hexagonal ZnSc<sub>6</sub>Te<sub>2</sub> [P-62m] / Meep, on r²SCAN / extinction ratio of the wire grid at 365 nm: 19.5 dB / TM transmittance of the wire-grid polarizer at 365 nm: 65 %
hexagonal Nb<sub>5</sub>Ge<sub>3</sub>B [P6<sub>3</sub>/mcm] / Meep, on r²SCAN / extinction ratio of the wire grid at 365 nm: 31.9 dB / TM transmittance of the wire-grid polarizer at 365 nm: 65 %
orthorhombic Zn<sub>2</sub>CuSr<sub>3</sub> [Pnma] / Meep, on r²SCAN / extinction ratio of the wire grid at 365 nm: 9.7 dB / TM transmittance of the wire-grid polarizer at 365 nm: 52 %
monoclinic CdCu<sub>2</sub>GeTe<sub>3</sub>S [Cm] / Meep, on r²SCAN+rVV10 with the gap of HSE06 / extinction ratio of the wire grid at 365 nm: 19.3 dB / TM transmittance of the wire-grid polarizer at 365 nm: 71 %
rhombohedral Hf<sub>5</sub>Ga<sub>2</sub>N<sub>3</sub> [R-3m] / Meep, on r²SCAN / extinction ratio of the wire grid at 365 nm: 24.5 dB / TM transmittance of the wire-grid polarizer at 365 nm: 66 %
orthorhombic Pb<sub>5</sub>Ba<sub>3</sub>Li<sub>2</sub> [Immm] / Meep, on r²SCAN / extinction ratio of the wire grid at 365 nm: 25.3 dB / TM transmittance of the wire-grid polarizer at 365 nm: 67 %
La2Cu2Sn [P4/mbm] / Meep, on r²SCAN / extinction ratio of the wire grid at 365 nm: 26.0 dB / TM transmittance of the wire-grid polarizer at 365 nm: 66 %
orthorhombic WGe<sub>2</sub> [Pnma] / Meep, on r²SCAN / extinction ratio of the wire grid at 365 nm: 48.4 dB / TM transmittance of the wire-grid polarizer at 365 nm: 53 %
monoclinic V<sub>5</sub>O<sub>12</sub> [P2<sub>1</sub>/c] / Meep, on r²SCAN+U with the gap of HSE06 / extinction ratio of the wire grid at 365 nm: 2.1 dB / TM transmittance of the wire-grid polarizer at 365 nm: 93 %
orthorhombic HfTe<sub>5</sub> [Cmcm] / Meep, on r²SCAN / extinction ratio of the wire grid at 365 nm: 22.0 dB / TM transmittance of the wire-grid polarizer at 365 nm: 66 %
monoclinic PtCo<sub>3</sub>O<sub>6</sub> [P2/m] / Meep, on r²SCAN with the gap of HSE06 / extinction ratio of the wire grid at 365 nm: 18.0 dB / TM transmittance of the wire-grid polarizer at 365 nm: 72 %
orthorhombic PdCaGe [Imm2] / Meep, on r²SCAN / extinction ratio of the wire grid at 365 nm: 21.7 dB / TM transmittance of the wire-grid polarizer at 365 nm: 64 %
monoclinic MoTiS<sub>3</sub> [P2<sub>1</sub>/m] / Meep, on r²SCAN / extinction ratio of the wire grid at 365 nm: 24.6 dB / TM transmittance of the wire-grid polarizer at 365 nm: 67 %
LiBa3Ir2O9 [P63/mmc] / Meep, on r²SCAN with the gap of HSE06 / extinction ratio of the wire grid at 365 nm: 6.7 dB / TM transmittance of the wire-grid polarizer at 365 nm: 72 %
cubic Ru<sub>2</sub>ZrSc [Fm-3m], gap: HSE06, wavelength: 365, period: 100, width: 30, height: 200 / Meep, on r²SCAN (remark: a lower bound) / extinction ratio of the wire grid at 365 nm: 67.1 dB
tetragonal AgGdSb<sub>2</sub> [P4/nmm], gap: HSE06, wavelength: 365, period: 100, width: 30, height: 150 / Meep, on r²SCAN / extinction ratio of the wire grid at 365 nm: 32.9 dB / TM transmittance of the wire-grid polarizer at 365 nm: 65 %